DFT results

At the DFT-r2SCAN level, ScHfB4 in P6/mmm shows a superconducting transition temperature for μ* = 0.10 of 0.00 K and a superconducting transition temperature for μ* = 0.16 of 0.00 K.

At the r2SCAN+rVV10 level, BaLaCuTe2Se in Cmcm shows a √⟨u_a²⟩ of Ba at 298 K of 0.097 Å, an rms displacement of Ba along the b axis at 298 K of 0.110 Å, a root mean square atomic displacement (Ba, ∥ c, 298 K) of 0.125 Å, a √⟨u_a²⟩ of La at 298 K of 0.089 Å, an rms displacement of La along the b axis at 298 K of 0.104 Å and a root mean square atomic displacement (La, ∥ c, 298 K) of 0.089 Å.

At the DFT-r2SCAN level, SrMg3Si2 in C2/m shows a phonon free energy at 50 K of 36 meV atom⁻¹, a phonon free energy at 100 K of 34 meV atom⁻¹, a phonon free energy at 200 K of 18 meV atom⁻¹, a phonon free energy at 298 K of -8 meV atom⁻¹, a phonon free energy at 600 K of -129 meV atom⁻¹ and a phonon free energy at 1000 K of -349 meV atom⁻¹.

At the DFT-r2SCAN level, chalcopyrite zinc silicon diarsenide in I-42d (T = 600 K) shows a lattice thermal conductivity (k_L) of 9.9 W m⁻¹ K⁻¹, a κ_L (isotopically pure) of 10 W m⁻¹ K⁻¹, a lattice thermal conductivity at a grain size of 100 nm of 4.8 W m⁻¹ K⁻¹, a lattice contribution to the thermal diffusivity of 5.3 mm²/s, a volumetric heat capacity at constant volume of 1.88 MJ/(m³ K) and a heat-capacity-weighted mean anharmonic linewidth relative to frequency (%) of 1.2.